DFT results

Compound; Space group; Functional; Result
Cl5F; Cm, no. 8; r²SCAN + spin-orbit coupling; "valence-band spin splitting 0.00 meV; spin splitting of the conduction band 0.00 meV"
Al10O19Si2; Pm, no. 6; r2SCAN; "Al 3p orbital occupancy per atom 0.7; VBM-referenced center of mass of the occupied Al 3p partial DOS -3.94 eV; Si 3p orbital occupancy per atom 0.9; VBM-referenced center of mass of the occupied Si 3p partial DOS -5.83 eV; O 2p orbital occupancy per atom 5.2; VBM-referenced center of mass of the occupied O 2p partial DOS -3.14 eV"
AuGe3La5; P-62m, no. 189; r2SCAN; "mean Bader basin volume V_Bader of La 24.8 Å^3; mean Bader basin volume V_Bader of Au 27.9 Å^3; mean Bader basin volume V_Bader of Ge 34.7 Å^3"
V4Al2CN; P-3m1; r2SCAN; "N 2p orbital occupancy per atom 4.1; occupied N 2p band center relative to the Fermi level -6.61 eV"
Au12Cu3Zn; P4/mmm, no. 123; r2SCAN; "absorption cross section per unit volume of a small sphere in water from 400 to 700 nm 29 μm²/μm³; absorption cross section per unit volume of a small sphere in water from 700 to 1350 nm 1.2 μm²/μm³"
Rh4Sc11; Fm-3m, no. 225; r2SCAN; "saturation magnetization 0.017 T; P(E_F) 4 %"
CrTaO4; P2/c; r²SCAN+U; "ratio of bulk modulus to shear modulus 2.23; longitudinal elastic wave velocity (v_l) 6.82 km/s; v_t 3.62 km/s; Debye velocity 4.04 km/s; Debye temperature 546 K; minimum lattice thermal conductivity 1.6 W/m-K"
C14H32B2CoO18; P-1; r²SCAN+rVV10; m_e* 24.00 m_0